| formula | case | functional | remark | result |
|---|---|---|---|---|
| amorphous SiO2 with 4.1 OH per nm² | reaction [C6H4N3]* + MoO2Cl2 → Cl* + [C6H4N3]MoO2Cl at a full inhibitor layer of benzotriazole (bound by benzotriazole + OH* → C6H4N3* + H2O; 2.1 per nm²), less one molecule per cell,, 1.45 nm² cell | r2SCAN+rVV10 | not checked against measurements; one patch of a glass that a learned potential made; the reference layer relaxed to a lower form; the separated products may be too high; the slab has a lower form | net reaction energy with reactants and products at infinite separation 0.84 eV |
| the aqueous cleavage of the Ge-Si bond of Ge(SiH3)(OH)2-SiH3 (a cluster model of SiGe) by HF with H3O⁺ | 3 further explicit waters, etchant at 1 mol/L, its parts already together, associative path | LC-ωPBE-D3(BJ)/SMD//B3LYP-D4 | this method missed its lab check | ΔG of the reactant complex vs. separated reactants (25 °C) 8.2 kJ mol⁻¹; relative Gibbs energy of TS1 (Ge-F bond forming and H transfer, 25 °C, separated reactants taken as zero) 17.0 kJ mol⁻¹; free energy of intermediate 1 (adduct) at 25 °C with respect to the separated reactants 6.1 kJ mol⁻¹; ΔG of the second intermediate vs. separated reactants (bond broken, new group bound to the center, 25 °C) 175.1 kJ mol⁻¹; product-complex free energy at 25 °C, referenced to the free reactants -20.0 kJ mol⁻¹ |
| the fifth transition state in the aqueous cleavage of the Si-N bond of Si(NH2)2F-NHSiH3 (a cluster model of silicon nitride) by water (helped by H2SO4) | 3 further explicit waters, etchant at 1 mol/L, its parts already together, associative path; at this point: 2 H transfers | B3LYP-D4/C-PCM | - | Si–N distance to the leaving group 1.836 Å; absolute value of the imaginary frequency 611 cm⁻¹ |
| Al[MeC(NiPr)2]I2 adsorbed on AlCo-terminated CoAl(110) | iPr-amd: N,N'-diisopropylacetamidinate | rev-vdW-DF2 | this method missed its lab check; an adsorbate has partly split | adsorption energy E_ads (negative = bound) -3.61 eV; formation energy (reference states: Al(s), CH4(g), NH3(g), HI(g), H2(g)) -0.36 eV |